When the nitrogen vacancy neighboring phosphorus replacing nitrogen (V_N–P_N) in wurtzite GaN (P6₃mc) (charge 0, spin 1/2, about Cs symmetry, nucleus: Ga with 4 N at 1.94 to 1.96 Å, 5.57 Å from the atom with the most spin, mean of 2 alike) is calculated with HSE06 (remark: the isotropic part lacks core polarization), the smallest-magnitude principal value of the ⁶⁹Ga hyperfine tensor is 33.9 MHz, the intermediate-magnitude principal value of the ⁶⁹Ga hyperfine tensor is 34.1 MHz and the principal value of A(⁶⁹Ga) with the greatest magnitude is 39.3 MHz.